DFT results

1. HF adsorbed on bare Al(111), coverage 0.91 per nm², intact: r2SCAN+rVV10 closest nonbonded contact between adsorbate H and surface Al 2.87 Å, maximum change in F–H bond length upon adsorption 0.013 Å
2. Ta(NtBu)(NEt2)3 adsorbed on fluorinated α-Al2O3(0001), with 15.3 bridging F per nm², coverage 0.73 per nm², intact: r2SCAN+rVV10 closest nonbonded contact between adsorbate H and surface Al 3.05 Å, maximum change in Ta–N bond length upon adsorption -0.012 Å